Calculations on BaPdIn2Si (I4mm) with r2SCAN yield an E_form of -0.6 eV atom⁻¹. With r2SCAN+rVV10, we obtain for CrTeS₄ (P2/m) a S 3p-band center vs. E_F (occupied states) of -3.25 eV.